CsRb2ScF6 (Fm-3m) by PBEsol (remark: doubtful: the cell and its end members may not have kept one structure) => mixing energy relative to Cs3ScF6 and Rb3ScF6 in the Fm-3m structure 42.26 meV per atom
Cs2RbScF6 (Fm-3m) by LDA (remark: doubtful: the cell and its end members may not have kept one structure) => mixing energy relative to Cs3ScF6 and Rb3ScF6 in the Fm-3m structure -50.79 meV per atom